Computed values

* amorphous InGaZnO4 of low density (5.24 g/cm³), Zn atom (neighbours O at 1.90, 1.92 and 1.93 Å; H at 1.79 Å; nearest metal In at 2.94 Å; 1.79 Å from the defect) at interstitial H (charge -1; as H on metal; nearest metals Zn at 1.8 Å, In at 1.9 Å, In at 2.8 Å, Ga at 2.8 Å and In at 3.1 Å): HSE06 on r²SCAN geometries (remark: such values missed their lab check; a learned potential made the glass; usually not the lowest form at this charge) QCC C_Q for Zn-67 29.7 MHz, η (EFG) 0.45